EAM (force field) run on FeCo2Ni (P4mm) (remark: without LO-TO splitting) finished: maximum zone-center phonon frequency (no LO-TO splitting) = 312 1/cm
DFT (LDA) run on TiWMoNi (F-43m) finished: N(E) within ~0.2 eV of E_F = 1.266 states/eV per atom, average Fermi velocity = 2.596 10⁵ m/s